DFT results

| Crystal | Space group | Functional | V/N [Å³/atom] |
|---|---|---|---|
| AgCuSn | I4/mmm | PET-OMAD-S (machine-learned potential) | 17.7 |
| BaCaGa₆GeSi | Amm2 | DFT-r2SCAN | 21.3 |
| AuCa₈Pd₅Zn₂ | Fmm2 | r2SCAN+rVV10 | 23.9 |
| Zn4CdS4Se | I-4 | DFT-HSE06 | 21.6 |
| Hf4Bi3Sb5 | Fmm2 | r2SCAN+SOC | 25.2 |
| In₆Y | P4/nbm | PET-MAD-S 1.6 (machine-learned potential) | 26.3 |
| Rb2K2OBr2 | I4/mmm | r2SCAN+D4 | 32.8 |
| BaPdS2 | Cmcm | WC | 25.1 |